Crystal & Symmetry & Functional & Remark & Net magnetic moment [μB/atom] \\
\hline
LiY2AgTe4 & P21 & r2SCAN+rVV10 & - & 0.00 \\
CsSeH & No. 36 & HSE06 & - & 0.00 \\
Ti2Fe3Si & Immm & r2SCAN+rVV10 & - & 0.00 \\
Hf$_{5}$Tl$_{2}$Te$_{2}$ & No. 139 & r2SCAN+rVV10 & - & 0.00 \\
OsTeS & No. 198 & r2SCANh & - & 0.00 \\
BiMg$_{16}$Si$_{7}$O$_{31}$F & No. 8 & r2SCAN0 & - & 0.00 \\
Ta3GeSi5 & C2 & r²SCAN & - & 0.00 \\
La$_{5}$ThW$_{2}$O$_{13}$Cl$_{5}$ & No. 2 & r2SCAN+rVV10 & - & 0.00 \\
Ba$_{2}$Zr$_{7}$O$_{16}$ & No. 148 & r²SCAN & - & 0.00 \\
Sc$_{2}$GaAlTe$_{6}$ & No. 8 & r²SCAN & - & 0.00 \\
ErNiGe3 & Cmmm & r²SCAN & 4f moments left out & 0.00 \\
Nb$_{3}$Se$_{8}$Br$_{4}$ & No. 10 & r2SCAN+rVV10 & - & 0.00 \\
MgBe4TeSe4 & Cc & r2SCAN+rVV10 & - & 0.00 \\
Na$_{4}$MgIn$_{2}$GeSe$_{2}$S$_{6}$ & No. 10 & r2SCANh & - & 0.00 \\
CaMg$_{4}$Se$_{5}$ & No. 87 & r2SCAN+rVV10 & - & 0.00 \\
δ-BiB$_{3}$O$_{6}$ & - & HSE06 & - & 0.00 \\
LiRuO$_{2}$ & No. 12 & r²SCAN & - & 0.00 \\
CoMn$_{3}$MoN$_{5}$ & No. 186 & r²SCAN & - & 0.00 \\
Ca$_{2}$Re$_{3}$O$_{12}$ & No. 15 & r²SCAN & - & 0.06 \\
Rb5Gd2Sc3O10 & C2/m & r2SCAN+rVV10 & - & 0.00 \\
In4Se5S & Imma & r2SCAN+rVV10 & - & 0.00 \\
Pr$_{5}$Th$_{3}$N$_{8}$ & No. 166 & r²SCAN & 4f moments left out & 0.00 \\
Sr8Al12SnO24 & Pm-3m & r²SCAN & - & 0.00 \\
Ca$_{10}$O(AsO$_{4}$)$_{6}$ & No. 174 & r²SCAN & - & 0.00 \\
Ba$_{3}$AlN$_{3}$ & No. 14 & r2SCAN+rVV10 & - & 0.00 \\
Ca$_{2}$SnON$_{2}$ & No. 164 & r2SCAN+rVV10 & - & 0.00 \\
Y$_{3}$Ni$_{2}$Cu$_{9}$ & No. 71 & r²SCAN & - & 0.00 \\
CeHf6O9N3 & P1 & r²SCAN & the magnetic order is undecided & 0.05 \\
Zr$_{30}$BeIn$_{4}$CBi$_{18}$ & No. 157 & r²SCAN & - & 0.00 \\
Fe$_{3}$Ni$_{18}$Al$_{2}$B$_{6}$ & No. 166 & r²SCAN & the magnetic order is undecided & 0.39 \\
Ba$_{2}$Sc$_{2}$(B$_{2}$O$_{5}$)(BO$_{3}$)$_{2}$ & No. 15 & r²SCAN & - & 0.00 \\
CsRb$_{5}$Mg$_{5}$Br$_{2}$Cl$_{14}$ & No. 107 & r2SCAN+rVV10 & - & 0.00 \\